First-principles data

Compound; Space group; Case; experiment; Functional; Remark; Result
HfSi₅N₈; I-4; -; -; DFT (r2SCAN); -; "calculated widest gap near the Fermi level 3.971 eV; calculated gap between filled and empty levels 3.971 eV"
luzonite-type InGa₃As₄; -; neutral interstitial arsenic, 32-atom host supercell; In0.25Ga0.75As (alloy, F-43m): band gap = 1.18 eV (film, strained on GaAs, optical measurement); HSEsol; -; "calculated widest gap near the Fermi level 0.278 eV; calculated gap between filled and empty levels 0.278 eV; net spin moment of the cell 1 μB; largest spin moment on one atom 0.144 μB"
CdH₂O₂; -; oxygen-site nitrogen in a sheet, 1/14 substitution; -; HSE06+D3(BJ); doubtful; "calculated widest gap near the Fermi level 1.641 eV; net spin moment of the cell 1 μB"
YAlO₃; R-3c; oxygen-site nitrogen, doped with 16.7% nitrogen; -; DFT-PBE; -; "calculated widest gap near the Fermi level 3.311 eV; calculated gap between filled and empty levels 0.000 eV"